{"compound": "zinc-blende indium phosphide", "system": "+0.75% uniaxial strain along [110]", "method": "GFN1-xTB (tight binding)", "energy difference ΔE with respect to the unstrained lattice [meV atom⁻¹]": 0.332, "σ (uniaxial, tension positive) [GPa]": 0.540}
{"compound": "HfTaC2", "space_group": "R-3m, #166", "method": "PET-OMat-S (machine-learned potential)", "mean atomic volume [Å^3/atom]": 12}
{"compound": "CdMg3Se2Te2", "space_group": "Pm, #6", "method": "PET-OMAD-S (machine-learned potential)", "K0 [GPa]": 41}
{"compound": "K2TaNbO6", "space_group": "P4/mmm", "system": "+1.5% uniaxial strain along [100]", "method": "DFT (LDA)", "energy difference ΔE with respect to the unstrained lattice [meV atom⁻¹]": 3.678, "σ (uniaxial, tension positive) [GPa]": 6.235}